Computed values

When B2C2Tm (P4/mbm, no. 127) is calculated with PBEsol, quasi-harmonic to first order, the average linear thermal expansion coefficient from 300 to 1000 K calculated with PBEsol is 7.9 ppm/K, the average linear thermal expansion coefficient at 300 K (PBEsol) is 6.4 ppm/K, the average Grüneisen parameter at 300 K (PBEsol) is 1.27 and the thermal pressure coefficient αK_T at 300 K (PBEsol) is 3.13 MPa/K.
We ran PBEsol, quasi-harmonic to first order on Sb3SiZr5 (P6_3/mcm, no. 193) and found that its average linear thermal expansion coefficient from 300 to 1000 K calculated with PBEsol is 9.6 ppm/K, its average linear thermal expansion coefficient at 300 K (PBEsol) is 9.1 ppm/K, its average Grüneisen parameter at 300 K (PBEsol) is 1.77 and its thermal pressure coefficient αK_T at 300 K (PBEsol) is 3.40 MPa/K.
When skutterudite Ge12Pt4Th is calculated with PBEsol, quasi-harmonic to first order, the average linear thermal expansion coefficient from 300 to 1000 K calculated with PBEsol is 10.1 ppm/K, the average linear thermal expansion coefficient at 300 K (PBEsol) is 9.7 ppm/K, the average Grüneisen parameter at 300 K (PBEsol) is 1.68 and the thermal pressure coefficient αK_T at 300 K (PBEsol) is 3.58 MPa/K.